First-principles data

| Formula | Symmetry | Functional | Remark | Mean electron mass [m_e] |
|---|---|---|---|---|
| Na2AgTlCl6 | #146 | r²SCAN | - | 0.60 |
| LiNbO3-type magnesium titanium trioxide | #161 | PBEsol | - | 1.82 |
| Zn5S4Se | #160 | r²SCAN | - | 0.18 |
| Sr2CaSb2 | Cmc21 | PBEsol | - | 0.29 |
| CaTc2O8 | #164 | r²SCAN+rVV10 | - | 1.80 |
| Cs2KH6N3 | #8 | LDA | - | 0.40 |
| RbKZn2As2 | #164 | LDA | - | 0.05 |
| MgTl2SeSTe2 | #1 | r²SCAN | - | 0.14 |
| In2Ga2S3Te | P3m1 | LDA | doubtful: the gap is so narrow that the bands may be inverted | 0.11 |
| Ca2Zn3SSe4 | R3m | LDA | - | 0.16 |
| SnZnS2 | R3m | r²SCAN+rVV10 | - | 0.49 |
| SnPb3STe3 | #25 | HSE06 | - | 0.25 |